Simulation summary

1. YFe2Ge2 (I4/mmm): v2-sregTM density of states within about 0.4 eV of the Fermi level 0.706 states/eV per atom, spin polarisation near the Fermi level -39.13 %, largest spin moment on one atom 0.888 μB
2. SrMg2SnSi (No. 107), Ga substitutional on Sn (Ga_Sn), 1 of 5 replaced: optB88-vdW density of states within about 0.4 eV of the Fermi level 0.287 states/eV per atom
3. WAlC2 (P3m1): rMS-RPBEl density of states within about 0.4 eV of the Fermi level 0.367 states/eV per atom
4. TiCoSi (No. 189), Au substitutional on Si (Au_Si) (next to 6 Co and 3 Ti), x_Au = 11.1%: hybrid DFT (HSE06) (remark: doubtful: the average over energy may be far from the value at the Fermi level itself, and can even change the other way) density of states within about 0.4 eV of the Fermi level 0.351 states/eV per atom